- wurtzite GaN with P on 8.33% of the anion sites, stress-free, Ga48P4N44 cell, single domain: GGA-PBEsol (remark: not checked against measurements) second-order elastic constant C11 313 GPa, second-order elastic constant C12 118 GPa, second-order elastic constant C13 86 GPa, second-order elastic constant C33 353 GPa, second-order elastic constant C44 84 GPa
- lanthanum interstitial in amorphous Cu₅₀Zr₅₀, largest interstitial voids as initial sites, relaxed, arithmetic mean over sites: r²SCAN (remark: this method missed its lab check; a learned potential made the glass; single hops understate the barrier to diffusion) lowest single-hop migration barrier 1.43 eV
- otherwise H-covered 4H-SiC(11-20), reaction SiH2Cl* + H* → SiH2* + HCl(g) (elimination from an adsorbed fragment; the group's Cl leaves with the other site's H) at two bonded surface atoms (Si-SiH2Cl and C-H), 1.07 nm² cell: rev-vdW-DF2//r²SCAN+rVV10 (remark: not checked against measurements; the reference surface relaxed to a lower form) reaction barrier 3.49 eV, reverse activation energy relative to the adsorbed products 0.75 eV
- antipolar o-Hf₀.₅Zr₀.₅O₂ (Pbca), epitaxial constraint: polar phase (011), biaxial strain +3%, orientation of lowest energy for this phase, 1 SQS, Hf₁₆Zr₁₆O₆₄: r²SCAN+rVV10 volume per cation 34.52 Å3, average in-plane stress (positive = tensile, negative = compressive) 12.5 GPa
- the gas-phase ligand exchange Ir(Me-amd)(CO)2 + AlH3 → IrH(CO)2 + AlH2(Me-amd), Me-amd: N,N'-dimethylacetamidinate: ωB97X-D3(BJ) internuclear separation of the reacting Ir–N bond in the first reactant 2.08 Å, Ir-N Mayer BO (reacting bond, reactant 1) 1.02, Hirshfeld partial charge on the Ir atom of the first reactant 0.06 e, reacting Al-H bond distance in reactant 2 1.59 Å, Al–H Mayer bond order in the second reactant (reacting bond) 0.95, net atomic charge of Al in the second reactant from Hirshfeld analysis 0.49 e
- niobium disilicide in P6₂22, vacancy-mediated Sn diffusion, Si-substitutional, in a pair with V_Si, rich limits at Δμi = 0 or zero vacancy formation energy, whichever is reached first, without other compounds: optB86b-vdW on r²SCAN geometries (remark: the same calculation in r2SCAN missed its lab check; diffusion in real samples may be far faster) activation energy of diffusion with equilibrium vacancies, Nb-rich 2.14 eV, activation energy of diffusion with equilibrium vacancies, Si-rich 2.94 eV
- amorphous Ga-Zn oxide (Ga:Zn = 1:1), O atom (bonded to 2 Ga and 1 Zn at 1.85 to 1.99 Å), defect-free, quenched sample 6: r²SCAN with semicore states (remark: such values missed their lab check; a learned potential made the glass) ¹⁷O C_Q 4.75 MHz
- reaction cyclo[C(CH₃)CH₂CH₂CH₂CH₂]* → cyclo[C(CH₃)CH₂CH₂CH₂CH]* + H* on Si-terminated HfSi(210) (axes b < c < a): r²SCAN+rVV10//rev-vdW-DF2 (remark: not checked against measurements) ΔrE for separately adsorbed species 0.01 eV
- adsorbed Si(CH₃)(OC(CH₃)(CHC(CH₃)(O))) on platinum (111): optB88-vdW//rev-vdW-DF2 (remark: the same calculation in rev-vdW-DF2 missed its lab check) E_form using CH₄, SiH₄, H₂O and H₂ gases as references 1.79 eV
- rutile tin(IV) oxide, C dopant on an O site (C_O), charge +3, spin 1/2, about C1 symmetry, nucleus: O with 3 Sn at 2.03 to 2.12 Å, 2.75 Å from the atom with the most spin: HSE (remark: this charge is never the stable one; a lower, rearranged state exists) isotropic hyperfine parameter a for ¹⁷O -25.6 MHz, anisotropic ¹⁷O hyperfine coupling constant b (A∥ = a + 2b) -9.37 MHz, ¹⁷O quadrupole coupling constant 6.43 MHz, electric field gradient asymmetry parameter 0.47, net spin within the atom's Voronoi cell 0.056 electrons, s contribution to the site's PAW-sphere spin magnetisation 0.003 electrons
- hydroxylated α-Al2O3(0001), with 15.3 bridging OH per nm², then modified (OH replaced by Br: 0.7 per nm²), recoil ejection of Br from the surface, T = 0 K, cell area A = 1.37 nm², E_recoil = 5.596 eV, outward and ⊥ surface, outermost Br bound to 1 surface Al, single trajectory: r²SCAN molecular dynamics upward displacement of the Br atom at 14.8 fs 0.54 Å, upward displacement of the Br atom at 28.3 fs 1.02 Å, upward displacement of the Br atom at 43.3 fs 1.53 Å, upward displacement of the Br atom at 58.3 fs 2.02 Å, upward displacement of the Br atom at 74.8 fs 2.53 Å
- the reaction CHCC* → CCC* + H* on Al/Cu-terminated θ-CuAl2(101): harmonic transition-state theory on r²SCAN+rVV10//rev-vdW-DF2 (remark: the same calculation in rev-vdW-DF2 missed its lab check on barriers; the surface itself rearranges) log10 kf(200 °C) in s⁻¹ -3.6, log10 kf(300 °C) in s⁻¹ -0.6, log10 kf(400 °C) in s⁻¹ 1.4, log10 of the site-normalized backward rate constant in s⁻¹ at unit coverages, 300 °C 4.0
- the aqueous reaction CH3C(O)OOH + SiH3(OH) → CH3COOH + SiH2(OH)2, undissociated molecules at 1 mol/L in pure water, no explicit solvent: DLPNO-CCSD(T)/CBS//B3LYP-D4 plus ωB97M-V/SMD solvation (remark: checked against only a few measurements) ΔG_rxn at 25 °C -454.2 kJ mol⁻¹
- monoclinic HfO2 in P21/c, La on Hf's site next to interstitial Cu, charge -1, spin 1/2, about C1 symmetry, nucleus: Cu with 3 O at 1.94 to 2.23 Å and 4 Hf at 2.59 to 2.77 Å, part of the defect and with the most spin: DD-PBE0 on HSE06 geometries (remark: transition-metal guests' couplings missed their lab check; this charge is never the stable one; the orbital term is left out, and may be large) ⁶³Cu anisotropic hyperfine constant b (A∥ = a + 2b) 40.1 MHz
- bare Co(0001), reaction AlMe2(OiPr) → AlMe(OiPr)* + Me* (dissociative adsorption), 0.84 nm² cell: rev-vdW-DF2//r²SCAN+rVV10 (remark: r2SCAN+rVV10 missed its lab check on barriers; a higher saddle may lie on the way; the saddle covers only a later part of the step; the saddle covers only part of the step) reverse barrier height Eb,rev 0.22 eV
- amorphous InGaZnO4 (cooled at 3 K/ps), O vacancy holding one H (charge 0; as H on metal; the missing O was bonded to 3 Ga; nearest metals Ga at 1.7 Å, Ga at 1.9 Å, Ga at 2.2 Å, Ga at 3.0 Å and Zn at 3.4 Å): r²SCAN (remark: not checked against measurements; a learned potential made the glass; this form is never the stable one in HSE06) In, Ga and H hyperfine-induced ESR width (SD of the full spectrum about its centre) 63.0 mT, overall ESR hyperfine broadening from In, Ga and H nuclei (standard deviation σ, single dominant nucleus excluded) 30.0 mT, spin-density participation ratio normalised to a cell of about 170 atoms 0.062